Within scalar-relativistic r2SCAN, a free pair of neutral phosphorus and thallium atoms (lowest state found, positive when the dipole vector (− to +) points toward Tl) is found to have a dipole moment at R = 0.6 Å of 1.85 D, a dipole moment at R = 0.7 Å of -2.04 D, a dipole moment at R = 0.8 Å of -1.25 D, a dipole moment at R = 0.9 Å of 0.09 D, a dipole moment at R = 1 Å of 0.63 D and a dipole moment at R = 1.1 Å of 0.92 D.